Calculated properties

amorphous InGaZnO4 of low density (5.24 g/cm³), O atom (bonded to 1 In, 1 Ga and 2 Zn; 3.76 Å from the defect) at interstitial H (charge +1; as a hydroxyl; nearest metals Ga at 2.5 Å, Ga at 2.6 Å, Zn at 2.6 Å, In at 2.7 Å and Ga at 2.9 Å) by DFT-r2SCAN (remark: not checked against measurements; a learned potential made the glass; without the cell's charged background, about 0.2 eV higher per unit of positive charge; with the core hole its sign may differ) -> O 1s binding energy shift in the initial-state approximation, relative to the O mean in the pristine film -0.16 eV, O 1s binding energy shift in the initial-state approximation, relative to the same atom without the defect 0.10 eV